Calculated properties

Formula	Space group	Case	Theory	Remark	Result
Mo2C	P-31m	dilute Sr solute on Mo's site	DFT (r2SCAN)	with a chemical potential of -0.02 eV for the replaced atom	heat of solution from its element 3.56 eV
tetragonal WSi2	-	isolated Ta solute atom	DFT (r2SCAN)	it replaces W; with a chemical potential of -0.94 eV for the replaced atom	heat of solution from its element -1.10 eV
1T'-MoTe2	-	isolated Ru solute atom	r²SCAN+rVV10	it replaces Mo; with a chemical potential of -0.87 eV for the replaced atom	heat of solution from its element -0.64 eV
Mn	P4132	dilute W solute	DFT (r2SCAN)	it replaces Mn	heat of solution from its element 0.77 eV; change of volume 1.6 Å³ per solute atom; solute moment 0.3 μB
rock-salt ZrN	Fm-3m	dilute Cu solute	DFT (r2SCAN)	it replaces Zr; with a chemical potential of -2.72 eV for the replaced atom	heat of solution from its element 1.37 eV
Ca1 Co2 Ge2	I4/mmm	isolated As solute atom	DFT (r2SCAN)	it replaces Ge; with a chemical potential of -0.48 eV for the replaced atom	heat of solution from its element -1.02 eV
N1 Ni3	P6322	isolated Bi solute atom	DFT (r2SCAN)	it replaces Ni; with a chemical potential of 0.0 eV for the replaced atom	heat of solution from its element 3.48 eV
Ce2 In8 Pt1	P4/mmm	isolated Nb solute atom	DFT (r2SCAN)	it replaces Pt; with a chemical potential of -2.02 eV for the replaced atom	heat of solution from its element 0.52 eV
A15 Mo3Al	Pm-3n	isolated Sc solute atom	DFT (r2SCAN)	it replaces Mo; with a chemical potential of -0.2 eV for the replaced atom	heat of solution from its element 0.46 eV
Bi3 Ni1	Pnma	isolated Si solute atom	r²SCAN+rVV10	it replaces Bi; with a chemical potential of 0.0 eV for the replaced atom	heat of solution from its element 0.37 eV
Ge3 Ni1 Sr1	I4mm	isolated Ga solute atom	DFT (r2SCAN)	it replaces Ge; with a chemical potential of -0.12 eV for the replaced atom	heat of solution from its element -0.21 eV
L10 NiPt	P4/mmm	isolated Mg solute atom	DFT (r2SCAN)	it replaces Ni; with a chemical potential of -0.16 eV for the replaced atom	heat of solution from its element -1.60 eV